{"compound": "disilver selenide", "space_group": "Pnma", "method": "r2SCAN+rVV10", "formation energy [eV/atom]": -0.11, "lab value": "Ag2Se (P212121): formation enthalpy = -9 kcal/mol, or -0.13 eV/atom (298 K)"}